DFT results

- A-type Tb₂O₃, (0001) facet, 5.8 Å thick layer: rMS-RPBEl magnetic moment 2.40 μB/atom
- Pr₂Fe₂O₃Se₂ (I4/mmm), (100) facet, 3.9 Å thick layer: PBEsol magnetic moment 1.24 μB/atom
- Zr₃Mn₂Au (P4/mmm), (110) facet, 6.7 Å thick layer: r2SCAN magnetic moment 0.57 μB/atom
- GdTlSe₂ (R-3m): MGGAC magnetic moment 1.75 μB/atom
- WCo₃, (100) thin film, ~8 Å thick ({0001} of the parent hexagonal lattice): LDA magnetic moment 0.38 μB/atom
- La₂NiTiO₆ (R-3), (11-20) facet, 11.1 Å thick layer: HISS (remark: not the ground state) magnetic moment 0.20 μB/atom
- La3Fe2B2N3 (I4/mmm), (100) surface, 7.3 Å film: LDA magnetic moment 0.38 μB/atom
- FePt₂ (I4/mmm): HSEsol magnetic moment 1.36 μB/atom
- Mn₂IrCo₂PdGa₂ (P-4m2): r2SCAN magnetic moment 1.19 μB/atom
- Co₂WSi₂ (I4/mmm), (100) facet, 3.5 Å thick layer: r2SCAN magnetic moment 0.59 μB/atom
- Co₃Ni (R-3m), (11-20) facet, 4.9 Å thick layer: PBEsol magnetic moment 1.47 μB/atom
- CoPt₂Ni₂ (R3m), (11-20) facet, 9.2 Å thick layer: PBEsol magnetic moment 0.76 μB/atom
- KSr₂RuO₅ (Immm), (010) facet, 6.1 Å thick layer: HSE06 (remark: not the ground state) magnetic moment 0.33 μB/atom
- Fe₂Pd₃Ni (C2/m), (100) facet, 15.8 Å thick layer: r2SCAN magnetic moment 1.43 μB/atom
- MnRuBi₃P (Pm): PBEsol (remark: not the ground state) magnetic moment 0.35 μB/atom
- CrAl₈ (I4/mmm), (001) facet, 5.9 Å thick layer: HSE06 magnetic moment 0.47 μB/atom
- Rb₂TiF₅ (Immm), (010) facet, 15.8 Å thick layer: HSEsol magnetic moment 0.12 μB/atom
- Mn₃Rh₂Pt (P-3m1): r2SCAN magnetic moment 2.21 μB/atom
- CoAl₅ (P-3m1): PBEsol+SOC magnetic moment 0.09 μB/atom
- MgPt₂Ni (I4/mmm), (100) facet, 5.9 Å thick layer: HSE06 magnetic moment 0.36 μB/atom
- Cs2Rb2RhO4 (Cm): SCAN magnetic moment 0.33 μB/atom
- SrRhO4 (C2/c): PBEsol magnetic moment 0.23 μB/atom
- Fe2Co2Ni3Au5 (Cm): r2SCAN magnetic moment 1.06 μB/atom
- Pt₃Ni₂Au (P4/mmm), (110) facet, 7.7 Å thick layer: LDA magnetic moment 0.37 μB/atom